Simulation summary

[r²SCAN+rVV10] α-cristobalite SiO2 cut along the (101) plane and hydroxylated to 4.9 Q³ Si–OH groups per nm², etch step (*O)2SnF2 + H2O(g) → (*O)SnF2(OH) + *OH (H2O breaking the Sn-O back bond; once the site has reacted with 1 HF; Sn in place of the reacting Si atom; the site also has a dative bond to *OH), computational cell spanning 1.63 nm² in the surface plane: length of the new Sn-O bond in the product = 1.96 Å, length of the new O-H bond in the product = 0.98 Å